* Al in Fm$\bar{3}$m, interstitial O paired with Cu substituting for Al, 108-atom host supercell: RPBE on rescaled r²SCAN geometries (remark: not checked against measurements; takes r2SCAN's k-mesh correction, which is too large for this functional; may not be converged with the k-mesh) binding energy (of the most stable configuration found, positive if they attract) 0.034 eV
* Cu in Fm-3m, C-S pair (interstitial C and S on Cu's site), 108-site supercell, 3.43 Å apart, sharing no host neighbours, C beside 6 Cu: r²SCAN (remark: not checked against measurements) binding energy (positive if they attract) 0.095 eV